Simulation summary

Q: What does r2SCAN give for Ba4PuO5 (I4)?
A: The calculated band gap is 0.00 eV.

Task: estimate the HSE06 result for AcAm3N4 (Cmmm).
Answer: calculated band gap 0.00 eV

Task: estimate the HSE06 result for Ba4BiSe2 (I4_1/amd).
Answer: calculated band gap 0.00 eV

Q: What does r2SCAN+rVV10 give for CdGe2Br6 (C2/m)?
A: The calculated band gap is 2.71 eV.

Task: estimate the HSE06 result for Sr2MnO4 (I4/mmm).
Answer: calculated band gap 2.36 eV

Task: estimate the HSE06 result for Ti2Te3 (R-3c).
Answer: calculated band gap 0.00 eV

Q: What does HSE06 give for Cs2LiBiBr6 (Fm-3m)?
A: The calculated band gap is 3.68 eV.

Task: estimate the HSE06 result for Al4SnSe7 (Pmn2_1).
Answer: calculated band gap 3.07 eV

Q: What does HSE06 give for Ge4SiS6 (Cc)?
A: The calculated band gap is 2.18 eV.

Task: estimate the HSE06 result for GdCrS3 (Pnma).
Answer: calculated band gap 1.09 eV

Task: estimate the HSE06 result for Ba3Pd2PaO9 (P-3m1).
Answer: calculated band gap 0.00 eV

Q: What does r2SCAN+U give for CuCo3(PO4)4 (Pm)?
A: The calculated band gap is 0.53 eV.

Task: estimate the r2SCAN result for La2CuZn2 (C2/m).
Answer: calculated band gap 0.00 eV

Task: estimate the r2SCAN result for K2HfGe2O7 (C2/c).
Answer: calculated band gap 4.75 eV

Q: What does HSE06 give for CrO(SeO4) (P-1)?
A: The calculated band gap is 1.07 eV.

Q: What does HSE06 give for Lu2MgGe2 (P4/mbm)?
A: The calculated band gap is 0.00 eV.

Q: What does HSE06 give for C16H10BrFO (P-1)?
A: The calculated band gap is 3.01 eV.

Task: estimate the r2SCAN+rVV10 result for C11H13Cl2N3O8 (P2_1).
Answer: calculated band gap 2.83 eV

Task: estimate the r2SCAN+rVV10 result for Ra3CeSe7 (Imm2).
Answer: calculated band gap 0.96 eV

Task: estimate the HSE06 result for Mg2FeV3O11 (P-1).
Answer: calculated band gap 3.47 eV

Task: estimate the HSE06 result for K2VTe3 (P-1).
Answer: calculated band gap 1.40 eV

Q: What does HSE06 give for PbAmF7 (P2_1)?
A: The calculated band gap is 1.96 eV.

Task: estimate the r2SCAN result for BaCr2S3 (Cmcm).
Answer: calculated band gap 0.00 eV

Task: estimate the r2SCAN result for Pd8Zn (I4/mmm).
Answer: calculated band gap 0.00 eV

Task: estimate the HSE06 result for Sr2MnZrS5 (Cmc21).
Answer: calculated band gap 1.73 eV

Q: What does HSE06 give for C4H10BN3 (P2_1/c)?
A: The calculated band gap is 6.12 eV.

Q: What does r2SCAN+U give for K2Li3FeO4 (P2_1/c)?
A: The calculated band gap is 3.45 eV.

Task: estimate the HSE06 result for KScGeS4 (P2_1/m).
Answer: calculated band gap 2.68 eV

Task: estimate the HSE06 result for ZrS2 (R-3m).
Answer: calculated band gap 1.63 eV
Experimentally, ZrS2 (P-3m1) has a band gap of 1.82 eV.

Task: estimate the r2SCAN result for ZrTaMnRu (P4mm).
Answer: calculated band gap 0.00 eV

Q: What does HSE06 give for YCuSe2 (P3m1)?
A: The calculated band gap is 2.00 eV.

Task: estimate the r2SCAN result for ordered Eu2NBr0.5Cl0.5 (P-6m2).
Answer: calculated band gap 0.00 eV